DFT results

formula; case; method; result
reactant adduct in the vapor-phase ligand-exchange step TaH3Br2 + AlH3 → TaH4Br + AlH2Br; spin singlet; ωB97X-D3(BJ); "length of the Ta–Br bond that is cleaved in the reaction 2.42 Å; MBO of the Ta–Br bond that breaks in the reaction 1.18; length of the Al–H bond that is cleaved in the reaction 1.73 Å; MBO of the Al–H bond that breaks in the reaction 0.39; Ta–H distance (bond formed in the reaction) 1.86 Å; Mayer bond order for the tantalum–hydrogen bond established in the course of the reaction 0.55"
gas-phase protonolysis TS for TaBr4I + HI → TaBr3I2 + HBr; via the spin-singlet route; ωB97X-D3(BJ); "Ta-Br distance (breaking bond) 2.70 Å; Mayer bond order for the Ta-Br bond being cleaved 0.66; H-I distance (breaking bond) 1.84 Å; Mayer bond order for the H-I bond being cleaved 0.51; length of the developing tantalum–iodine bond 2.90 Å; Mayer bond order of the developing tantalum–iodine bond 0.66"
the gas-phase protolysis TaBr2F3 + HF → TaBrF4 + HBr; -; ωB97X-D3(BJ); "Ta–Br interatomic distance for the bond that reacts in the first reactant 2.42 Å; Mayer bond order (MBO) of the reactive Ta–Br bond in the first reactant 1.19; first reactant's Hirshfeld charge on tantalum 0.77 e; second reactant's reacting H–F bond length 0.93 Å; Mayer bond order of the second reactant's reacting hydrogen–fluorine bond 0.97"